Q: What does rVV10 give for a substitutional niobium impurity at the titanium site (Nb_Ti) in TiNi2Te3 (space group P2_1/m, No. 11) (1 in 4)?
A: The ΔE_sub is 0.55 eV.

Task: estimate the SevenNet-0 (machine-learned potential) result for KNaTa2O6 (space group P4/mmm).
Answer: bulk modulus B 189 GPa

Q: What does MACE-MPA-0 (machine-learned potential) give for a substitutional germanium impurity at the silicon site (Ge_Si) in Sc2Co3Si (space group P6_3/mmc, No. 194) (1 in 6)?
A: The ΔE_sub is 0.60 eV.

Task: estimate the PET-MAD-S 1.6 (machine-learned potential) result for HgZn4S2Te3 (space group R3m).
Answer: bulk modulus B 52 GPa

Task: estimate the MS1 result for AgPbSeF (space group P4/nmm, No. 129).
Answer: calculated band-gap energy 1.35 eV

Q: What does HSE06 give for the MoPd2(0001) surface (space group R-3m, No. 166) (6.7 Å film)?
A: The density of electronic states g(E) within roughly 0.2 eV on either side of the Fermi level is 0.800 states/eV per atom.

Q: What does r2SCAN give for SnGe4 (space group C2/m) (remark: doubtful)?
A: The density of electronic states g(E) within roughly 0.4 eV on either side of the Fermi level is 0.113 states/eV per atom.

Task: estimate the PBEsol result for ZrAu4 (space group I4/mmm, No. 139) (remark: doubtful: a reported test of magnetic order or of stability may not show what is said of it).
Answer: bulk modulus B 164 GPa

Q: What does r2SCAN+rVV10 give for a substitutional cadmium impurity at the silver site (Cd_Ag) in SrCaAgBi (space group F-43m, No. 216) (1 in 8) (remark: doubtful: the moment doesn't fit the electron count, so bands are partly filled on this k-mesh)?
A: The calculated highest occupied to lowest unoccupied eigenvalue gap is 0.000 eV.

Task: estimate the PBEsol result for a neutral vacancy on the tin sublattice (V_Sn) (site 1 of 3) in Sn3Si5Ge8 (space group R3m, No. 160) (48-atom cell) (remark: doubtful: it relaxed to a cell whose proportions differ from the given one's by over 8%).
Answer: density of electronic states g(E) within roughly 0.4 eV on either side of the Fermi level 0.172 states/eV per atom

Q: What does r2SCAN give for Nb2TaMo6 (space group C2/m, No. 12)?
A: The formation enthalpy is -0.10 eV atom⁻¹.

Q: What does WC give for V3WO8 (space group Immm, No. 71)?
A: The calculated band-gap energy is 0.00 eV.